Calculated properties

Ti-doped Σ5 (001) twist grain boundary in bcc Mo (area per solute atom of 0.99 nm²) was studied in r2SCAN meta-GGA (remark: this method missed its lab check), where its segregation energy from a substitutional site in bulk Mo (negative if bound) (most stable site) equals 0.11 eV.